{"compound": "orthorhombic NiZn2Cu5 intermetallic", "space_group": "No. 47", "method": "SG4", "electronic DOS in a window of about ±0.2 eV centered on the Fermi energy [states/eV per atom]": 0.371}
{"compound": "tetragonal potassium barium platinum oxide K2BaPtO4", "space_group": "No. 119", "system": "-1% equibiaxial strain in (001)", "method": "DFT-PBEsol", "electronic DOS in a window of about ±0.2 eV centered on the Fermi energy [states/eV per atom]": 1.373, "E_strained − E_unstrained [meV per atom]": 2.080, "mean biaxial stress (tension positive) [GPa]": -1.996}
{"compound": "hexagonal PtAg3 intermetallic", "space_group": "No. 194", "system": "initial space group Cmcm", "method": "r²SCAN+SOC", "electronic DOS in a window of about ±0.2 eV centered on the Fermi energy [states/eV per atom]": 0.290, "energy difference ΔE with respect to the I4/mmm phase [meV per atom]": 130.1}
{"compound": "tetragonal Cr2La2CSi2", "space_group": "No. 139", "system": "P = 4 GPa", "method": "DFT-HSE06", "electronic DOS in a window of about ±0.2 eV centered on the Fermi energy [states/eV per atom]": 0.422}
{"compound": "PtSn4-type Sn4Ir", "method": "TM", "electronic DOS in a window of about ±0.2 eV centered on the Fermi energy [states/eV per atom]": 0.383}
{"compound": "tetragonal rubidium silver fluoride Rb2AgF5", "space_group": "No. 123", "method": "DFT (LDA)", "electronic DOS in a window of about ±0.2 eV centered on the Fermi energy [states/eV per atom]": 0.562}
{"compound": "MgCo2BiO6", "space_group": "R3", "system": "at 8 GPa", "method": "TM", "electronic DOS in a window of about ±0.2 eV centered on the Fermi energy [states/eV per atom]": 0.365}
{"compound": "TaPtSe3Te", "space_group": "Cm", "system": "+2% biaxial strain in the (100) plane", "method": "rev-vdW-DF2", "electronic DOS in a window of about ±0.2 eV centered on the Fermi energy [states/eV per atom]": 0.571, "E_strained − E_unstrained [meV per atom]": 6.708, "mean biaxial stress (tension positive) [GPa]": 2.257}
{"compound": "Sc2PtAl4Pb2", "space_group": "I4/mmm", "method": "OFR2", "electronic DOS in a window of about ±0.2 eV centered on the Fermi energy [states/eV per atom]": 0.384}
{"compound": "cubic MgScIr4 intermetallic", "space_group": "No. 216", "system": "keeping the MgYIr4 lattice", "method": "PBEsol+SOC", "electronic DOS in a window of about ±0.2 eV centered on the Fermi energy [states/eV per atom]": 0.954}
{"compound": "cubic titanium nickel antimonide TiNi2Sb", "space_group": "No. 225", "system": "keeping the ZrNi2Sb lattice", "method": "vdW-DF-C09", "electronic DOS in a window of about ±0.2 eV centered on the Fermi energy [states/eV per atom]": 0.577, "avg. Fermi velocity vF [10⁵ m/s]": 3.815, "maximum local spin moment [μ_B]": 0.000}
{"compound": "orthorhombic titanium cobalt palladium germanide Ti3CoPd2Ge3", "space_group": "No. 38", "system": "(001) biaxial strain, ε∥ = +1%, ε⊥ = 0", "method": "DFT (LDA)", "electronic DOS in a window of about ±0.2 eV centered on the Fermi energy [states/eV per atom]": 0.842}
{"compound": "orthorhombic Ag2CuAl6 intermetallic", "space_group": "No. 71", "method": "DFT-PBEsol", "electronic DOS in a window of about ±0.2 eV centered on the Fermi energy [states/eV per atom]": 0.295}
{"compound": "tetragonal cerium copper ruthenium silicide Ce2CuRuSi2", "space_group": "No. 115", "system": "-0.75% equibiaxial strain in (001)", "method": "DFT-PBEsol", "remark": "doubtful", "electronic DOS in a window of about ±0.2 eV centered on the Fermi energy [states/eV per atom]": 2.288}
{"compound": "RuIrO4", "space_group": "Cmmm", "system": "+1% uniaxial strain along [010]", "method": "DFT-PBEsol", "electronic DOS in a window of about ±0.2 eV centered on the Fermi energy [states/eV per atom]": 0.476, "E_strained − E_unstrained [meV per atom]": 1.277, "uniaxial tensile stress (negative in compression) [GPa]": 4.312}
{"compound": "cubic indium sulfide In3S4", "space_group": "No. 215", "method": "HSE12s", "electronic DOS in a window of about ±0.2 eV centered on the Fermi energy [states/eV per atom]": 0.302, "energy difference ΔE with respect to the Fd-3m phase [meV per atom]": 45.96}
{"compound": "Co7Al", "space_group": "Fm-3m", "method": "DFT (LDA)", "electronic DOS in a window of about ±0.2 eV centered on the Fermi energy [states/eV per atom]": 1.467, "spin polarization P close to the Fermi level [%]": -57.14, "maximum local spin moment [μ_B]": 1.378}
{"compound": "CuBi", "space_group": "Pmma", "system": "+1% biaxial strain in the (001) plane", "method": "r²SCAN+D3(BJ)", "remark": "doubtful", "electronic DOS in a window of about ±0.2 eV centered on the Fermi energy [states/eV per atom]": 0.317}
{"compound": "tetragonal Ag8Ga intermetallic", "space_group": "No. 139", "system": "keeping the Ag8Pb lattice", "method": "DFT-HSE06", "remark": "doubtful", "electronic DOS in a window of about ±0.2 eV centered on the Fermi energy [states/eV per atom]": 0.288}
{"compound": "tetragonal CoCuLuBaO5", "space_group": "No. 99", "method": "MVS", "electronic DOS in a window of about ±0.2 eV centered on the Fermi energy [states/eV per atom]": 0.325, "spin polarization P close to the Fermi level [%]": -55.25, "maximum local spin moment [μ_B]": 3.025}
{"compound": "6R-TaS2", "space_group": "No. 160", "system": "shear strain of +2.4% between the [11-20] and [0001] directions", "method": "DFT (LDA)", "electronic DOS in a window of about ±0.2 eV centered on the Fermi energy [states/eV per atom]": 0.595}
{"compound": "tetragonal titanium molybdenum germanide TiMo5Ge2", "space_group": "No. 115", "system": "P = 4 GPa", "method": "DFT-r2SCAN", "electronic DOS in a window of about ±0.2 eV centered on the Fermi energy [states/eV per atom]": 0.439}
{"compound": "orthorhombic LuGeSi", "space_group": "No. 63", "method": "PBEsol+SOC", "electronic DOS in a window of about ±0.2 eV centered on the Fermi energy [states/eV per atom]": 0.361}
{"compound": "Ni2Ag2In5Bi", "space_group": "P3m1", "system": "at 0.5 GPa", "method": "DFT-PBEsol", "electronic DOS in a window of about ±0.2 eV centered on the Fermi energy [states/eV per atom]": 0.468}
{"compound": "tetragonal MgPt2Al intermetallic", "space_group": "No. 123", "system": "+0.5% [001] uniaxial strain", "method": "DFT-HSE06", "electronic DOS in a window of about ±0.2 eV centered on the Fermi energy [states/eV per atom]": 0.210, "avg. Fermi velocity vF [10⁵ m/s]": 9.751}
{"compound": "MgCoAu2B", "space_group": "P4/mmm", "method": "DFT-HSE06", "electronic DOS in a window of about ±0.2 eV centered on the Fermi energy [states/eV per atom]": 0.234, "spin polarization P close to the Fermi level [%]": -5.00, "maximum local spin moment [μ_B]": 2.073}
{"compound": "trigonal MoTiS2Se2", "space_group": "No. 156", "system": "+1.5% [11-20] uniaxial strain", "method": "DFT (LDA)", "electronic DOS in a window of about ±0.2 eV centered on the Fermi energy [states/eV per atom]": 0.297, "E_strained − E_unstrained [meV per atom]": 1.960, "uniaxial tensile stress (negative in compression) [GPa]": 2.235}
{"compound": "monoclinic lanthanum palladium germanide La3Pd2Ge4", "space_group": "No. 12", "system": "-0.5% [010] uniaxial strain", "method": "DFT-r2SCAN", "electronic DOS in a window of about ±0.2 eV centered on the Fermi energy [states/eV per atom]": 0.503, "E_strained − E_unstrained [meV per atom]": 0.090, "uniaxial tensile stress (negative in compression) [GPa]": -0.385}
{"compound": "hexagonal aluminum boride AlB2", "space_group": "No. 191", "system": "+2% [1-100] uniaxial strain", "method": "LDA (VWN)", "electronic DOS in a window of about ±0.2 eV centered on the Fermi energy [states/eV per atom]": 0.125}
{"compound": "hexagonal gadolinium nickel germanide GdNiGe", "space_group": "No. 194", "method": "DFT-PBEsol", "electronic DOS in a window of about ±0.2 eV centered on the Fermi energy [states/eV per atom]": 0.934, "spin polarization P close to the Fermi level [%]": -6.94, "maximum local spin moment [μ_B]": 6.790}
{"compound": "rhombohedral scandium yttrium gallium antimonide Sc2Y2GaSb5", "space_group": "No. 166", "method": "DFT-PBEsol", "electronic DOS in a window of about ±0.2 eV centered on the Fermi energy [states/eV per atom]": 0.508}
{"compound": "rhombohedral ZrRh4Ga3 intermetallic", "space_group": "No. 166", "method": "vdW-DF-cx", "electronic DOS in a window of about ±0.2 eV centered on the Fermi energy [states/eV per atom]": 0.572}